Calculated properties

the reaction NH2* + O* → NH* + OH* on Ir(100) by harmonic transition-state theory on rev-vdW-DF2 (remark: this method missed its lab check on barriers; a lower minimum lies just before the saddle) => log10 of the forward reaction rate per site in s⁻¹ at unit coverages and 200 °C 10.4, log10 of the forward reaction rate per site in s⁻¹ at unit coverages and 300 °C 10.8, log10 of the forward reaction rate per site in s⁻¹ at unit coverages and 400 °C 11.1
ordered Hf<sub>0.5</sub>Zr<sub>0.5</sub>O<sub>2</sub> (Pc, monoclinic), gallium atom occupying a hafnium lattice site neighboring an aluminum atom occupying a zirconium lattice site, polar orthorhombic phase, Hf and Zr in alternate (001) planes, charge -1, spin 1/2, about C1 symmetry, nucleus: Ga with 5 O at 1.92 to 2.12 Å, part of the defect, 2.31 Å from the atom with the most spin by DD-PBE0 on HSE06 geometries (remark: this charge is never the stable one) => ⁶⁹Ga quadrupole coupling constant 34.7 MHz, spin-up minus spin-down electron count in the atom's Voronoi cell -0.004 electrons
a single Co adatom on Ta(110) with W in a quarter of its top layer by r²SCAN+rVV10 (remark: functionals disagree on its spin; the added element's arrangement is assumed) => d(ad–W), shortest, most stable site 2.41 Å, vertical adatom height in the most favourable adsorption site, referenced to the clean surface's outermost atom 1.66 Å, Bader partial charge at the energetically preferred site -0.49 e, absolute value of the Hirshfeld-projected spin moment on the adatom, most stable site 1.76 Bohr magnetons
gaseous WF, name: tungsten monofluoride by binary-encounter-Bethe (BEB) theory on G0W0 levels//ωB97X-D3(BJ) (remark: not checked against measurements) => peak total electron-impact ionisation cross-section 7.77 Å², electron kinetic energy at the ionisation cross-section peak (E<sub>peak</sub>) 70 eV
the reaction RuCp2(g) + 3 Al(C2H5)3(g) → RuAl(s) + 2 AlCp(g) + 6 C2H4(g) + 3 C2H6(g) + 3/2 H2(g) by rev-vdW-DF2 (remark: this method missed its lab check, putting depositions too far uphill) => electronic energy of reaction 3.29 eV, Gibbs free energy of reaction at 200 °C and 1 bar partial pressure of each gas -2.64 eV, Gibbs free energy of reaction at 300 °C and 1 bar partial pressure of each gas -3.74 eV, Gibbs free energy of reaction at 400 °C and 1 bar partial pressure of each gas -4.82 eV
Pt(111) with adsorbed CHC(O)O by rev-vdW-DF2 => net atoms-in-molecules (AIM) charge of the adsorbate -0.49 e, adsorbate-induced work function change, one adsorbate per 1.29 nm² 0.58 eV, highest harmonic wavenumber of the adsorbate 2972 cm^-1
a-Al<sub>2</sub>O<sub>3</sub> between two TiN(001) contacts, O atom (bonded to 3 Al at 1.73 to 1.82 Å; 2.7 Å from the defect's centre; 3.8 Å into the amorphous Al2O3 from the electrode's outer plane) at interstitial O (1.9 Å into the amorphous Al2O3 from the electrode's outer plane) in a stack by PBEsol ΔSCF on r²SCAN geometries (remark: atoms' shifts narrowly missed their lab check; one small model of the interface; the stack has a lower, rebuilt form; includes a wider rearrangement of the stack; the shift's zero is unsure by a few tenths of an eV) => O 1s binding energy minus its average over sites 3 to 5.5 Å from the metal in amorphous Al<sub>2</sub>O<sub>3</sub> without the defect -0.14 eV, initial-state O 1s binding-energy shift with respect to the mean peak position 3–5.5 Å from the metal in amorphous Al<sub>2</sub>O<sub>3</sub> without the defect -0.23 eV, final-state (screening) contribution to the O 1s binding-energy shift with respect to the mean peak position 3–5.5 Å from the metal in amorphous Al<sub>2</sub>O<sub>3</sub> without the defect 0.09 eV
Ga-Zn-O in the amorphous phase (Ga:Zn at. ratio 2:1), O atom (bonded to 3 Ga and 1 Zn; 2.76 Å from the defect) at an O vacancy holding one H (charge +1; as H on metal; the missing O was bonded to 2 Ga and 2 Zn; nearest metals Ga at 1.7 Å, Ga at 2.2 Å, Zn at 2.5 Å, Zn at 2.5 Å and Zn at 2.9 Å) by HSE06 on r²SCAN geometries (remark: such values missed their lab check; a learned potential made the glass) => ¹⁷O QCC (C_Q) -2.97 MHz